Computed values

formula & system & theory & remark & mean formation energy per adsorbate (14.7 per nm², against H2O(g) and H2(g)) [eV] \\
\hline
adsorbed OH layer on the Si-terminated (021) surface of C49-phase TiSi2 (lattice constants a < c < b) & in-plane cell area 1.36 nm² & r2SCAN+rVV10//rev-vdW-DF2 & not checked against measurements; the surface itself rearranges; lies above a mixture of thinner and denser layers in rev-vdW-DF2 & -1.18 \\